## hexagonal molybdenum phosphide [P-6m2, No. 187], (11-20) surface, 9.6 Å thick film
r2SCAN results
remark: doubtful: it includes the strain energy of another functional's geometry
surface energy: 2.57 J/m²

## orthorhombic titanium orthosilicate [Cmmm, No. 65], (0 1 0) surface, 9.6 Å thick film
MACE-MPA-0 (machine-learned potential) results
surface energy: 0.92 J/m²

## WC-type niobium nitride, (11-20) surface, 5.9 Å thick film
PBE results
remark: doubtful: it includes the strain energy of another functional's geometry
surface energy: 2.84 J/m²

## tetragonal zirconium silicon telluride [P4/nmm, No. 129], (1 0 0) surface, 3.7 Å thick film
PET-OMAD-S (machine-learned potential) results
surface energy: 1.10 J/m²

## delafossite copper indium oxide [R-3m, No. 166], (11-20) surface, 6.7 Å thick film
MACE-MPA-0+D3(BJ) (machine-learned potential) results
surface energy: 1.10 J/m²

## orthorhombic Sc2AlN3 [Immm, No. 71], (0 1 0) surface, 8.9 Å thick film
MACE-MPA-0 (machine-learned potential) results
surface energy: 1.14 J/m²

## Nb2RhGa [Pmmm], (110) surface, 4.6 Å film
PW91 results
remark: doubtful: it includes the strain energy of another functional's geometry
surface energy: 1.55 J/m²

## Na3Bi [Fm-3m], (110) surface, 13.4 Å film
PBEsol results
surface energy: 0.39 J/m²

## B27 iron monoboride, (0 1 0) surface, 7.4 Å thick film
r2SCAN results
remark: doubtful: it includes the strain energy of another functional's geometry
surface energy: 2.98 J/m²

## tetragonal Cs2PdI6 [I4/mmm, No. 139], (1 0 0) surface, 18.5 Å thick film
PBEsol results
remark: doubtful: it includes the strain energy of another functional's geometry
surface energy: 0.13 J/m²

## dhcp silver, (0001) surface, 11.7 Å thick film
SCC-DFTB (tight binding) results
surface energy: 1.08 J/m²
measured: Ag (Fm-3m): mean surface energy 1.14 J/m² (crystal-vapor)

## monoclinic Li2TaNbN4 [C2/m, No. 12], (0 1 0) surface, 4.6 Å thick film
WC results
remark: doubtful: it includes the strain energy of another functional's geometry
surface energy: 2.73 J/m²

## trigonal MgCdAsCl [P3m1, No. 156], (11-20) surface, 8.8 Å thick film
PBEsol results
surface energy: 0.21 J/m²

## tetragonal MgCu [P4mm, No. 99], (1 1 0) surface, 8.8 Å thick film
PBEsol results
surface energy: 1.06 J/m²

## monoclinic Na2BiSbO4 [C2, No. 5], (1 0 0) surface, 14.7 Å thick film
PBE+D3 results
remark: doubtful: it includes the strain energy of another functional's geometry
surface energy: 0.66 J/m²

## Ru [Fm-3m], (111) surface, 11.0 Å film
WC results
remark: doubtful: it includes the strain energy of another functional's geometry
surface energy: 2.67 J/m²